Calculated properties

compound  case  theory  remark  C 1s binding energy (referenced to the vacuum level of the adsorbate-free surface, calibrated to one measured line) [eV]
hydroxylated monoclinic HfO2(001), with 7.6 bridging OH per nm²  C atom (in C9H17N2Zr; bonded to 3 H, N and Zr) of the adsorbed product of the step O-H* + ZrCp(NMe2)3 → O-Zr(C5H5)(NMe2)2* + HNMe2, coverage 0.95 per nm²  PBEsol ΔSCF on r²SCAN+rVV10 geometries  its lab check passed, but had no case like this; the product may have lower forms  290.93